With r²SCAN, we obtain for Ti3TaMn2 (P4/mmm) a volume of 14.8 Å³/atom.

With r²SCAN+rVV10, we obtain for HgNb2Te4 (P3m1) a volume of 29.2 Å³/atom.

Calculations on CsRbFe2Br8 (P-1) with r²SCAN+U+rVV10 yield a volume of 37.7 Å³/atom.

With r²SCAN, we obtain for BaInGa2 (Pnma) a volume of 27.0 Å³/atom.